Task: estimate the DFT-HSE06 result for B substituting for N (site 2 of 4) in NbW4CN4 [P3m1] (1 in 16).
Answer: substitutional energy -2.0 eV

Q: What does DFT-r2SCAN give for a substitutional Ba impurity at the Y site in YRhH6 [R-3m] (1-in-4 replacement)?
A: The substitutional energy is 2.4 eV.

Task: estimate the TM result for a substitutional Sb impurity at the Si site (site 3 of 9) in ordered Sn0.25Si0.75 [P3m1] (1-in-27 replacement) (remark: doubtful: it includes the strain energy of another functional's geometry).
Answer: substitutional energy 0.6 eV

Task: estimate the DFT-HSE06 result for a substitutional Zr impurity at the In site (next to 2 S and 2 Se) in AgIn5S4Se4 [P-42m] (1-in-10 replacement) (remark: doubtful: a missing or small moment may come from starting with too little spin, or none).
Answer: substitutional energy -1.0 eV

Task: estimate the BEEF-vdW result for a substitutional Zn impurity at the Al site (site 2 of 2) in InAlO3 [R3] (1-in-8 replacement).
Answer: substitutional energy 5.6 eV

Task: estimate the OFR2 result for a substitutional Ge impurity at the C site (site 2 of 8) in WSi7C8 [Pm] (1-in-16 replacement) (remark: doubtful: it includes the strain energy of another functional's geometry).
Answer: substitutional energy 3.8 eV

Q: What does PET-OMat-S (machine-learned potential) give for a substitutional Sb impurity at the Ge site in La2Rh3Ge [P6_3/mmc] (1-in-6 replacement)?
A: The substitutional energy is 0.0 eV.

Task: estimate the PET-MAD-S 1.6 (machine-learned potential) result for a substitutional Ba impurity at the Sr site in Sr2MgGa3Al4 [C222] (1-in-6 replacement).
Answer: substitutional energy 0.0 eV

Task: estimate the DFT-r2SCAN result for a substitutional Cd impurity at the Mg site in MgTiZn6 [P4/mmm] (1-in-4 replacement).
Answer: substitutional energy 0.5 eV

Q: What does r2SCAN+rVV10 give for a substitutional Al impurity at the Cd site (site 1 of 3) in MgCd3Hg3S7 [P1] (1-in-6 replacement)?
A: The substitutional energy is -0.5 eV.

Task: estimate the r2SCAN+rVV10 result for Au substituting for Cu (5-fold site) in Sr2MgCu3As4 [C222] (1 in 9) (remark: doubtful: it includes the strain energy of another functional's geometry).
Answer: substitutional energy 0.3 eV

Q: What does DFT-HSE06 give for a substitutional Sb impurity at the S site (3-fold site) in K2SrZn2S4 [C2/m] (1-in-24 replacement)?
A: The substitutional energy is 2.9 eV.

Q: What does DFT-PBEsol give for Sn substituting for P (site 3 of 4) in Ga2AlP2As [P3m1] (1 in 12)?
A: The substitutional energy is 1.9 eV.

Task: estimate the AM05 result for Pb substituting for Al in MoSi2-type Au2Al [I4/mmm] (1 in 9) (remark: doubtful: it includes the strain energy of another functional's geometry).
Answer: substitutional energy 2.5 eV

Task: estimate the PET-OMat-S (machine-learned potential) result for a substitutional Au impurity at the Ni site in Fe4NiAl5 [P4/mmm] (1-in-4 replacement).
Answer: substitutional energy 0.7 eV

Task: estimate the DFT-HSE06 result for a substitutional Au impurity at the Ag site (next to 10 Ag and 2 Ni) in NiAg8 [I4/mmm] (1-in-24 replacement).
Answer: substitutional energy -0.2 eV